First-principles data

Compound & Space group & Case & Method & Electron affinity χ [eV] \\
\hline
Al5As3Sb2 & Cm & (010) surface, 6.2 Å film & GGA-PBEsol & 5.11 \\